DFT-LDA predicts that BaCl$_2$N$_6$Sr in Pm, no. 6 (remark: doubtful: it includes the strain energy of another functional's geometry) has a mixing energy relative to BaN$_3$Cl and SrN$_3$Cl in the P21/m structure of 6.895 meV per atom.